Simulation summary

compound; case; theory; distance from the S atom to its nearest neighbour, Mg (charge +1) [Å]; displacement of the S atom from the lattice site (charge +1) [Å]
periclase (magnesium oxide); substitutional S on the O site; r2SCAN; 2.31; 0.00